Simulation summary

| formula | symmetry | case | functional | density of states within about 0.2 eV of the Fermi level [states/eV per atom] | spin polarisation near the Fermi level [%] | largest spin moment on one atom [μB] |
|---|---|---|---|---|---|---|
| trigonal InVTe3 (indium vanadium telluride) | P3m1 | -1% biaxial strain parallel to (0001) | DFT (LDA) | 0.670 | 93.04 | 2.461 |